{"compound": "Si(100)-(2×1), with one H on each dimer atom", "system": "band of the skeletal bend at N bonded to two C and Hf (mixed with the symmetric N-C stretch of CH2 bonded to C and N; rock of CH3 bonded to C; the highest in wavenumber of 3 such; one mode per cell) at the reacting site after the step Si-H* + Hf(NEt2)4 → Si-Hf(NEt2)3* + HNEt2, 1.2 nm² cell", "method": "DFT (PBEsol)", "remark": "not checked against measurements; the product may have lower forms; rough, from few k-points", "infrared intensity (per cell, summed over both in-plane directions) [km/mol]": 21}
{"compound": "B diffusing outward at the W(100) surface", "system": "1.2 B atoms/nm², from its most stable site up to 2.15 Å deep to that on the surface", "method": "r2SCAN+rVV10 + harmonic transition-state theory on rescaled rev-vdW-DF2 geometries and vibrations", "remark": "not checked against measurements; a host atom moved far off its site; the saddle leads to a state with a displaced host atom", "log10 of the rate constant in s⁻¹ (200 °C)": 4.5, "log10 of the rate constant in s⁻¹ (300 °C)": 6.1, "log10 of the rate constant in s⁻¹ (400 °C)": 7.1}
{"compound": "trigonal V2N", "space_group": "P-31m, #162", "system": "diffusion of interstitial B, at the highest saddle for diffusion in three dimensions, B next to 6 V, host N displaced off the lattice sites", "method": "r2SCAN meta-GGA", "remark": "rough, from a coarse k-mesh", "relaxation volume [Å³]": 8.7}
{"compound": "Rh2Si", "space_group": "Pnma", "system": "Co2Si-type structure, axes b < a < c, in tension along [100], other stresses relaxed", "method": "r2SCAN meta-GGA", "stiffness of the softest long-wavelength acoustic wave (at 17.5% tensile strain) [GPa]": 8.7}
{"compound": "zinc-blende InP", "space_group": "F-43m, #216", "system": "Cr replacing In, neutral, 3 unpaired electrons, 1e20 defects/cm³", "method": "r2SCAN + T-matrix and Boltzmann transport", "remark": "this method missed its lab check; leaves out scattering by the defect's spin or reorientation; rough, as its electronic state depends on the k-points", "lattice thermal conductivity at 300 K (free paths limited by boundaries to 20 nm) [W/(m K)]": 3.37, "lattice thermal conductivity at 300 K (free paths limited by boundaries to 100 nm) [W/(m K)]": 6.17, "lattice thermal conductivity at 300 K (free paths limited by boundaries to 1000 nm) [W/(m K)]": 8.69}
{"compound": "bare GaN(10-10)", "system": "ordered monolayer of the thiol C11H24OS (R-SH → RS* + H*, R = 11-hydroxyundecyl, H* on a surface anion), 4.06 molecules per nm², 2 per cell", "method": "r2SCAN+rVV10 on rev-vdW-DF2 geometries", "remark": "this kind of calculation missed its lab check; such changes were mostly too negative", "change in work function on coating (the step in the vacuum level, with no band bending) [eV]": -0.94}
{"compound": "rutile SnO2, clean (110) surface", "system": "ordered monolayer of the phosphonic acid C7H9O3P (R-PO(OH)2 → RPO3H* + H*, R = benzyl, H* on a surface anion), 4.66 molecules per nm², 2 per cell", "method": "rev-vdW-DF2", "remark": "this kind of calculation missed its lab check; sensitive to the slab's thickness; such changes were mostly too negative; not every molecule is bonded to the surface; a proton has passed between the heads, so the equation gives their average form; may be far off, as the layer closes the slab's gap", "change in work function on coating (the step in the vacuum level, with no band bending) [eV]": -1.28}
{"compound": "rutile TiO2 with 2 Ti replaced by Al and 1 oxygen vacancy in a supercell of 8 formula units", "system": "lowest arrangement found, (110) film clamped to the lattice of IrO2, space group Cm, the ideal rutile cell's axes a ≤ b", "method": "DFT-LDA", "remark": "not checked against measurements; the film keeps a shear from its dopants' order", "lattice constant a [Å]": 4.415, "lattice constant b [Å]": 4.415, "lattice constant c [Å]": 3.140}
{"compound": "reaction Ir(cyclo[CCH2CH2CHCHCH2CH2CH])(MeCp)* → Ir(MeCp)* + cyclo[CCH2CH2CHCHCH2CH2CH]* on Ir(111) precovered with 5.0 O per nm²", "system": "1.61 nm² cell", "method": "harmonic transition-state theory on r2SCAN+rVV10//rev-vdW-DF2", "remark": "the same calculation in rev-vdW-DF2 missed its lab check on clean surfaces' barriers; an adsorbate's ring lies on the surface, and has nearly left its metal; only an estimate, as no saddle converged", "log10 of the forward rate constant in s⁻¹ (200 °C)": -8.9, "log10 of the forward rate constant in s⁻¹ (300 °C)": -5.0, "log10 of the forward rate constant in s⁻¹ (400 °C)": -2.3}
{"compound": "the reaction SiH3Cl* → SiH3* + Cl* on Si-terminated MnP-type RhSi(011) (axes b < a < c) precovered with 4.4 PF3 per nm²", "system": "1.58 nm² cell", "method": "harmonic transition-state theory on rev-vdW-DF2", "remark": "this method missed its lab check on clean surfaces' barriers; an adsorbed state may be short-lived", "log10 of the forward rate constant in s⁻¹ (200 °C)": -3.5, "log10 of the forward rate constant in s⁻¹ (300 °C)": -1.0, "log10 of the forward rate constant in s⁻¹ (400 °C)": 0.8}
{"compound": "wurtzite AlN", "space_group": "P63mc, #186", "system": "defect pair of Y replacing Al and Ti replacing Al, charge -1, spin 1, about Cs symmetry, nucleus: Al with 4 N at 1.89 to 1.92 Å, 2.85 Å from the atom with the most spin", "method": "HSE06 hybrid DFT", "quadrupole coupling eQVzz/h of ²⁷Al [MHz]": -1.57, "field-gradient asymmetry η": 0.71, "net spin on the atom (in its Voronoi cell) [electrons]": 0.032, "net s spin on the atom (in its PAW sphere) [electrons]": 0.001, "net p spin on the atom (in its PAW sphere) [electrons]": 0.002, "net d spin on the atom (in its PAW sphere) [electrons]": 0.006}
{"compound": "4H-SiC", "space_group": "P63mc", "system": "B on Si's site next to vanadium (V, which isn't a vacancy) on Si's site, 4H polytype, charge -1, spin 1/2, on the hexagonal site of Si and the quasi-cubic site of Si, about C1 symmetry, nucleus: V with 4 C at 1.95 to 2.02 Å, part of the defect and with the most spin", "method": "HSE06 hybrid DFT", "remark": "transition-metal guests' couplings missed their lab check; the orbital term is left out, and may be large", "principal ⁵¹V hyperfine value (smallest in size) [MHz]": -52.5, "principal ⁵¹V hyperfine value (middle in size) [MHz]": 91.5, "principal ⁵¹V hyperfine value (largest in size) [MHz]": -229, "core-polarization part of the isotropic ⁵¹V hyperfine coupling [MHz]": -253}
{"compound": "amorphous Ga-Zn oxide (Ga:Zn = 1:2)", "system": "O atom (bonded to 2 Ga and 2 Zn; 3.62 Å from the defect) at interstitial H (charge +1; as a hydroxyl; nearest metals Zn at 2.3 Å, Zn at 2.5 Å, Ga at 2.6 Å, Zn at 2.8 Å and Ga at 2.9 Å)", "method": "HSE06 on r2SCAN geometries", "remark": "such values missed their lab check; a learned potential made the glass; includes a lasting rearrangement of the glass", "quadrupole coupling C_Q of ¹⁷O [MHz]": 2.81}
{"compound": "bare WC(0001), ending in W", "system": "ordered monolayer of the thiol C12H26S (R-SH → RS* + ½ H2, R = dodecyl)", "method": "r2SCAN+rVV10 on rev-vdW-DF2 geometries", "remark": "not checked against measurements; a small difference, which magnifies errors", "reaction energy per added molecule (on going from 3.90 to 4.55 per nm², negative if favourable) [eV]": -3.1, "reaction energy per added molecule (on going from 4.55 to 5.47 per nm², negative if favourable) [eV]": -1.3}
{"compound": "clean (111) surface of copper", "system": "surface Cu atom (bonded to 9 Cu, and to C and Co of the adsorbate; 0.1 Å above the adsorbate-free surface's top heavy atom; one of 5 alike) beside intact adsorbed dicobalt hexacarbonyl tert-butylacetylene, coverage 0.67 per nm²", "method": "r2SCAN on r2SCAN+rVV10 geometries", "remark": "partly dissociated, with a bond stretched by over 18%", "Bader charge of Cu (ground state) [e]": 0.07, "Bader charge of Cu (with the core hole, counting its charge) [e]": 0.57, "range of the initial-state Cu 2p3/2 shifts over the like atoms (highest less lowest) [eV]": 0.52}
{"compound": "reaction Ni(EtCp)2* → Ni(EtCp)* + (EtCp)* on Ni/Si-terminated NiSi(111) precovered with 3.9 CH3 per nm²", "system": "1.54 nm² cell", "method": "optB88-vdW//rev-vdW-DF2", "remark": "the same calculation in rev-vdW-DF2 missed its lab check on clean surfaces' barriers; a lower path may have been missed; any barrier to entering the layer is left out; DFT didn't follow the whole path", "energy of the transition state relative to the gas-phase reactant [eV]": -0.51}
{"compound": "reaction HfH(cyclo[CCHCHCHCH])(NH)Cl* → HfH(NH)Cl* + cyclo[CCHCHCHCH]* on Hf/N-terminated HfN(100)", "method": "r2SCAN+rVV10//rev-vdW-DF2", "remark": "the same calculation in rev-vdW-DF2 missed its lab check; the saddle has no imaginary mode on a rigid slab; an earlier saddle may be higher", "activation barrier from the adsorbed reactant [eV]": 1.11}
{"compound": "amorphous indium gallium zinc oxide with an atomic ratio of In:Ga:Zn = 2:1:3", "system": "Zn atom (bonded to 4 O; 3.56 Å from the defect) at interstitial H (charge -1; as a hydroxyl; nearest metals Zn at 2.5 Å, Zn at 2.6 Å, In at 2.8 Å, Ga at 3.0 Å and In at 3.2 Å)", "method": "LAK on r2SCAN geometries", "remark": "such values missed their lab check; a learned potential made the glass; it may ionize in a larger cell; metals trap two of the electrons, and in HSE06 such forms are almost never as stable as charge +1; includes a lasting rearrangement of the glass; the sign means little, as η is near 1", "quadrupole coupling C_Q of ⁶⁷Zn [MHz]": -12.0}
{"compound": "otherwise Cl-covered Ge(001)-2×1", "system": "reaction SiH3CH3(g) → SiH3* + CH3* (dissociative adsorption) at the two atoms of one dimer (bare Ge and bare Ge), 2.56 nm² cell", "method": "transition-state theory on r2SCAN+rVV10", "remark": "this method missed its lab check on barriers; a higher saddle may lie on the way", "log10 of the rate of crossing the barrier in s⁻¹ (from the gas at 1 Torr, per free site, 300 °C)": -5.7, "log10 of the rate of crossing the barrier in s⁻¹ (from the gas at 1 Torr, per free site, 400 °C)": -4.7, "log10 of the rate of crossing the barrier in s⁻¹ (from the gas at 1 Torr, per free site, 500 °C)": -3.9, "log10 of the rate constant of crossing the barrier in s⁻¹ (from the adsorbed state, 300 °C)": -2.5, "log10 of the rate constant of crossing the barrier in s⁻¹ (from the adsorbed state, 400 °C)": -0.3, "log10 of the rate constant of crossing the barrier in s⁻¹ (from the adsorbed state, 500 °C)": 1.3}
{"compound": "amorphous In-Ga-Zn oxide (In:Ga:Zn = 1:1:4)", "system": "Zn atom (bonded to 4 O; 3.47 Å from the defect) (the lower in coupling of 2 such) at an O vacancy (charge 0; the missing O was bonded to 2 Ga and 2 Zn; nearest metals Ga at 1.5 Å, Ga at 1.6 Å, Zn at 2.5 Å, Zn at 2.8 Å and Zn at 3.3 Å)", "method": "LAK on r2SCAN geometries", "remark": "such values missed their lab check; a learned potential made the glass; includes a lasting rearrangement of the glass", "quadrupole coupling C_Q of ⁶⁷Zn [MHz]": -8.0}
{"compound": "aqueous cleavage of the Al-O bond of Al(OH)2(H2O)-OSi(OH)3 (a cluster model of a silicate of Al) by oxalic acid", "system": "3 further explicit waters, etchant at 1 mol/L, a path on which the metal first binds the new group", "method": "ωB97M-V/C-PCM//B3LYP-D4", "remark": "this method missed its lab check; includes the metal's uptake of water; the metal may hold too few waters; forms with a further bridge, which can be much lower, were left out", "Gibbs energy of the reactant complex relative to the separated reactants (25 °C) [kJ/mol]": -20.1, "Gibbs energy of the first transition state relative to the separated reactants (Al-O forms, 25 °C) [kJ/mol]": 19.1}
{"compound": "amorphous silicon nitride with excess silicon and 13 at.% incorporated H (SiN:H, simulated as Si52N56H16)", "system": "reaction Si-N + HBr → Si-Br + H-N of one molecule with one Si-N bond, at one 1.82 Å bond picked as typical, with the attacked Si bonded to 3 N and 1 Si, and the leaving N to 3 Si at angles of 104° and 113° to the bond", "method": "PBE0-D3(BJ) on r2SCAN+rVV10 geometries", "remark": "the glass is a bond-switching model", "calculated gap of the cell at Γ (before the molecule comes) [eV]": 4.09}
{"compound": "baddeleyite-type HfO2", "system": "defect pair of an O vacancy and Nb replacing Hf, charge 0, spin 1/2, on the O site with 4 Hf at a mean 2.20 Å, about C1 symmetry, nucleus: Hf with 6 O at 2.03 to 2.24 Å, 3.41 Å from the atom with the most spin", "method": "HSE06 hybrid DFT", "remark": "hardly checked against measurements for such a metal; the isotropic part lacks core polarization", "principal ¹⁷⁷Hf hyperfine value (smallest in size) [MHz]": -10.2, "principal ¹⁷⁷Hf hyperfine value (middle in size) [MHz]": -12.4, "principal ¹⁷⁷Hf hyperfine value (largest in size) [MHz]": -13.0}
{"compound": "CHOH adsorbed on Ru(10-15) precovered with 1.2 chd per nm²", "system": "1.69 nm² cell, chd: 1,3-cyclohexadiene", "method": "optB88-vdW//rev-vdW-DF2", "remark": "the same calculation in rev-vdW-DF2 missed its lab check on clean surfaces", "formation energy (against CH4(g), H2O(g) and H2(g)) [eV]": 0.79}